Formula, Symmetry, Case, Theory, Remark, Result
reaction Rh(acac)(CO)2* + O* → Rh(CO)2* + CH3C(O)2CHC(CH3)O* on Rh(211), -, acac: acetylacetonate, rev-vdW-DF2, this method missed its lab check, E_act vs. separately adsorbed reactants 1.96 eV
amorphous SiO2 with a surface OH concentration of 4.1 × 10¹⁴ cm⁻², -, "etch step (*O)SiF3 + HCOOH(g) → *OH + SiF3(OCHO)(g) (HCOOH breaking the last Si-O back bond; once the site has reacted with 2 HF), at the silicon atom originally bound to fluorine at 1.56, 1.57 and 1.57 Å and to oxygen at 1.60 Å, with the 1.60 Å bond being cleaved, 1.45 nm² slab model", HSE06-D3(BJ)//r²SCAN+rVV10 with a ωB97M-V cluster correction, "r2SCAN+rVV10 missed its lab check on barriers; a better way to the gas may need less; a higher saddle may lie on the way; one patch of a glass that a learned potential made; one site of one small amorphous model; the saddle covers only a later part of the step; the surface is metastable, as it has a lower form", overall activation barrier including desorption (largest uphill energy difference from any state to a later one) 1.23 eV
4H-silicon carbide, -, "nickel substitutional on silicon, 4H polytype, charge 0, spin 1, on the hexagonal site of Si, about Cs symmetry, nucleus: Ni with 4 C at 1.95 to 1.97 Å, part of the defect and with the most spin", r²SCAN on HSE06 geometries, -, integrated spin magnetization in the atom's Voronoi volume 1.094 electrons
"atomic Cl adsorbed on hydroxylated hexagonal La2O3(0001), with 10.0 OH per nm²", -, adsorbate loading of 0.83 per nm², r²SCAN+rVV10, "not checked against measurements; one of several forms of this termination; the surface is metastable, as it has a lower form", "adsorbate binding energy E_b (more negative = stronger binding) -2.47 eV; adsorption energy per half Cl2 molecule consumed, free Cl2 as reference -1.16 eV"
SiO on Si-terminated NiSi2(111), -, -, r²SCAN+rVV10//rev-vdW-DF2, the same calculation in rev-vdW-DF2 missed its lab check on binding energies, harmonic Gibbs free energy of adsorption at 10 Pa and 200 °C -1.74 eV; harmonic Gibbs free energy of adsorption at 10 Pa and 300 °C -1.49 eV; harmonic Gibbs free energy of adsorption at 10 Pa and 400 °C -1.24 eV
hydrogen interstitial (H_i) in amorphous Ga-Zn oxide with Ga:Zn = 2:1, -, "168-atom cell, configuration 1, Fermi energy at the conduction band edge, ½H2 reference", r2SCAN, a learned potential made the glass; not checked against measurements, "E_f at the most stable site (q = +1) -0.41 eV; lowest formation energy over sites at charge -1, considering only hydride configurations at -1 0.21 eV"
reaction [CrOF4(H2O)] + HF ⇌ [CrF5(OH)] + H2O in aqueous solution, -, -, ωB97M-V/C-PCM//B3LYP-D4 with no outer waters, "not checked against measurements, and ωB97M-V/SMD's mean absolute error on binding constants is 8.1 log units", base-10 logarithm of the equilibrium constant at 25 °C -41.0
near-interface N vacancy in Si3N4/Si(001), -, "site in the amorphous Si3N4 film, 2.1 Å off interface 1, CN = 3 (Si)", HISS, one site in one model; the same calculation in HSE06 missed its lab check, +1/0 trap level above the silicon valence band edge 0.74 eV
peroxide defect formed by hole self-trapping (charge state +2) in amorphous In-Ga-Zn-O (In:Ga:Zn = 5:1:3), -, -, HSE06, "a learned potential made the glass; not checked against measurements, and a related check on crystals missed", site-to-site standard deviation of the +2/0 thermodynamic transition level (sites at the valence band edge) 0.13 eV; site-to-site spread (1σ) in the +2/0 transition level above E_v for sites at the top of the valence band 0.16 eV
"Ir (111) surface, no adsorbates", -, "etch step O2(g) → O (on 1 Ir) + O (on 3 Ir) (O2 breaking its O-O bond), surface unit cell of 1.02 nm²", transition-state theory on rev-vdW-DF2//r²SCAN+rVV10, not checked against measurements, "log10 k (k in s⁻¹) at 25 °C, starting from the adsorbed state 11.7"
"dangling bond on a silicon atom with two Si and one O nearest neighbors, in the vicinity of the interface of the Si(001)/SiO2/HfO2 stack", -, "0.6 Å into the Si from interface 1, the upper (001) face of Si against SiO2, total charge 0, reaction: Si-Cl + H2O → Si-OH + HCl", HISS, one path at one site in one model; the bonds that change differ from those named; not checked against measurements, ΔE‡ (forward) 0.44 eV; activation energy of the reverse reaction 3.19 eV; reaction energy (negative = exothermic) -2.75 eV
electron-impact cracking of CFClI2 gas to CFI2⁺ + Cl + 2e⁻, -, -, CCSD(T)//ωB97X-D3(BJ), -, reaction threshold energy from thermochemistry at 0 K 10.73 eV
amorphous InGaZnO_x (In/Ga/Zn molar ratio 3/1/2), -, "O atom (bonded to 2 In and 1 Ga; 2.61 Å from the defect) at an O vacancy holding one H (charge +1; as H on metal; the missing O was bonded to 3 In and 1 Ga; nearest metals In at 2.0 Å, In at 2.2 Å, In at 2.3 Å, Ga at 2.8 Å and Zn at 3.2 Å)", r2SCAN, such values missed their lab check; a learned potential made the glass, ¹⁷O C_Q 4.69 MHz; quadrupolar asymmetry parameter η_Q 0.70
perovskite-type SrSnO3, -, "(001)-oriented film under -2% biaxial strain, space group P21/m", LDA, not checked against measurements, energy cost of straining the stress-free cell 47.3 meV per formula unit; mean in-plane stress σ_∥ (tension positive) -6.0 GPa
TiN, Fm-3m, "under a constant hydrostatic pressure of 8 GPa, in tension along [111], other stresses relaxed, stress and strain counted from the hydrostatic state", r2SCAN, -, transverse strain along [1-10] at 1% tensile strain -0.3 %; transverse strain along [1-10] at 2.5% tensile strain -0.6 %; transverse strain along [1-10] at 5% tensile strain -1.2 %; transverse strain along [1-10] at 7.5% tensile strain -1.7 %; transverse strain along [1-10] at 10% tensile strain -2.2 %; transverse strain along [1-10] at 12.5% tensile strain -2.6 %
skutterudite Pt4BaGe12, -, geometry optimized at the r²SCAN level, r²SCAN with spin–orbit coupling + Boltzmann transport with a constant mean free path, the same calculation in r2SCAN missed its lab check, "295 K ordinary Hall coeff. (low field, − for electrons, + for holes) 4.21 ×10⁻¹⁰ m³/C"
amorphous InGaZnO4 (cooled at 3 K/ps), -, "O atom (neighbours Ga at 1.89 Å (which has 4 O), Zn at 1.96 Å (4 O), Zn at 2.02 Å (4 O), Ga at 2.09 Å (3 O); 3.23 Å from the defect) at an O vacancy holding one H (charge -1; as H on metal; the missing O was bonded to 2 Ga and 1 Zn; nearest metals Ga at 1.6 Å, Zn at 1.7 Å, Ga at 2.1 Å, Ga at 3.1 Å and Zn at 3.5 Å)", r2SCAN, "such values missed their lab check; a learned potential made the glass; it may ionize in a larger cell; metals trap two of the electrons, and in HSE06 such forms are almost never as stable as charge +1; the sign means little, as η is near 1", ¹⁷O C_Q 2.80 MHz; quadrupolar asymmetry parameter η_Q 0.98
iodine–xenon neutral-atom pair in isolation, -, most stable electronic state found within the spin-unrestricted approach, scalar-relativistic ωB97M-V, unlike r2SCAN's, net number of unpaired spins at a separation of 0.6 Å 3
the gas-phase abstraction RhCl3 + H → RhCl2 + HCl, -, -, ωB97X-D3(BJ), a ground state's spin is unsure, "ΔS‡(298 K, 1 bar) relative to separated reactants on the doublet surface -89.1 J/(mol K); ΔZPE‡ (doublet, relative to separated reactants) 13.8 kJ/mol"
Mo(110) (clean surface), -, "Sn atom (bonded to 4 Mo of the surface) of reacted SnCl4 (split into Sn (on Mo) and 4 × Cl (on Mo)), coverage = 0.89/nm2", PBEsol ΔSCF on r²SCAN+rVV10 geometries, not checked against measurements; other products may be lower, "Sn 3d5/2 chemical shift from tin bonded to 4 Cl in the free SnCl4 molecule, vacuum-referenced by adding the adsorbate-free surface's work function -5.79 eV"
initially clean Si(100)-p(2×2) (asymmetric dimers) with 5.1 Cl/nm² added, -, "recoil ejection of Cl from the surface, 1.18 nm² slab at 0 K, outermost Cl with 1 bond to substrate Si, launched at 5.105 eV along the outward normal, single run", r²SCAN molecular dynamics, -, Cl height change z(10.13 fs) − z(0) 0.51 Å; Cl height change z(22.49 fs) − z(0) 1.04 Å; Cl height change z(37.92 fs) − z(0) 1.57 Å; Cl height change z(58.24 fs) − z(0) 2.08 Å; Cl height change z(82.09 fs) − z(0) 2.54 Å; Cl height change z(113.89 fs) − z(0) 3.04 Å
tantalum, No. 229, "one-dimensional strain normal to (111), laterally clamped", r2SCAN, past the first instability in r2SCAN, E_strain at tensile strain ε = 45% 1410.8 meV/atom; E_strain at tensile strain ε = 48% 1533.9 meV/atom; E_strain at tensile strain ε = 51% 1656.1 meV/atom; E_strain at tensile strain ε = 54% 1777.1 meV/atom
gaseous BCl2I⁻, -, "doublet, anion of: dichloroiodoborane", ωB97X-D3(BJ), -, zero point energy (ZPE) 0.149 eV
biaxially strained (−3.0%) clean Ge(001)-(2×1), -, "neutral C atom on Ge's site, surface cell area 1.20 nm²", r²SCAN+rVV10, this method missed its lab check; includes a rearrangement of the surface, "segregation energy from layer 9 to layer 2, negative if favorable -0.34 eV"